DFT results

| compound | symmetry | system | functional | lower local-mode energy ħω_⊥ of boron transverse to the path (frozen host) [meV] | higher B vibrational frequency ħω normal to the jump path in a rigid host lattice [meV] |
|---|---|---|---|---|---|
| TiSi2 | Cmcm, orthorhombic | B_i diffusion, on the way B takes a site of Si and pushes that atom out, at the highest saddle for diffusion in three dimensions, B next to 3 Si and 1 Ti, host Si displaced off the lattice sites | r²SCAN | 52 | 104 |
| TaN | P-62m, hexagonal | B_i diffusion, at rest B takes a site of N and pushes that atom out, at the highest saddle for diffusion along [001], B next to 1 N, host N displaced off the lattice sites | r²SCAN | 43 | 178 |